{"formula": "Hf2Cu2PbSiAs2", "sg": "P-4m2", "xc": "mBEEF", "formation energy from the elements [eV/atom]": -0.3}
{"formula": "Ge3Si3N8", "sg": "R3", "case": "-3% uniaxial strain along [0001]", "xc": "PBEsol", "remark": "doubtful", "hole effective mass (harmonic mean over directions) [m_e]": 1.283}
{"formula": "BaSr2MgTe4", "sg": "P2/m", "xc": "MACE-MPA-0 (machine-learned potential)", "formation energy from the elements [eV/atom]": -1.5}
{"formula": "PdSe2", "sg": "#194", "xc": "PET-OMAD-S (machine-learned potential)", "remark": "doubtful: it includes the strain energy of another functional's geometry", "formation energy from the elements [eV/atom]": 0.0}
{"formula": "Ti2V2C3", "sg": "#166", "xc": "PET-OMat-S (machine-learned potential)", "remark": "doubtful: the cell is unstable against strain in DFT", "B0 [GPa]": 194}
{"formula": "Zr4Pd5In", "sg": "#123", "case": "uniaxial strain ε = -1% along [110]", "xc": "vdW-DF2", "computed band-gap energy [eV]": 0.0}
{"formula": "TiNiCl6", "sg": "#162", "xc": "PBE0", "net spin moment [μB/atom]": 0.2}
{"formula": "Ba4N2HCl", "sg": "#166", "xc": "PBEsol", "cell volume per atom [Å3/atom]": 25}
{"formula": "Cu3P2O8", "sg": "P-1", "xc": "SCAN+rVV10", "remark": "not the ground state", "computed band-gap energy [eV]": 1.2}
{"formula": "Sn6S5", "sg": "C2/m", "case": "-0.8% uniaxial strain along [001]", "xc": "MVS", "near-Fermi-level density of states (DOS, window half-width ≈ 0.4 eV) [states/eV per atom]": 0.254}
{"formula": "V3Al", "sg": "#63", "xc": "PBEsol", "B0 [GPa]": 172}
{"formula": "PdCuAuIn", "sg": "#47", "case": "under 4.5 GPa pressure", "xc": "MS2", "computed band-gap energy [eV]": 0.0}
{"formula": "ordered In0.5Al0.5P", "sg": "#156", "xc": "r²SCAN", "hole effective mass (harmonic mean over directions) [m_e]": 0.337}
{"formula": "Ti2Zr2O", "sg": "#123", "xc": "PBEsol", "cell volume per atom [Å3/atom]": 16}
{"formula": "TaNb2Ru8Co", "sg": "#8", "case": "under biaxial strain of -1.5% in the (001) plane, other dimensions fixed", "xc": "MACE-MPA-0 (machine-learned potential)", "strain-induced change in total energy [meV atom⁻¹]": 13.08, "mean in-plane stress (negative in compression) [GPa]": -9.947}
{"formula": "KNbO3", "sg": "#99", "case": "(110) biaxial strain, ε = +2%", "xc": "HSE06", "remark": "doubtful", "hole effective mass (harmonic mean over directions) [m_e]": 1.471}